First-principles data

According to DD-PBE0, substitutional F at the O site in low-density amorphous InGaZnO4 (ρ = 4.75 g/cm³) (oxygen site, original nearest neighbors: Ga 1.83 Å, In 2.10 Å, In 2.21 Å) (remark: a learned potential made the glass; not checked against measurements; one site in one model; includes a lasting rearrangement of the glass) has a charge-state transition level (+/−) under the CBM of 0.29 eV.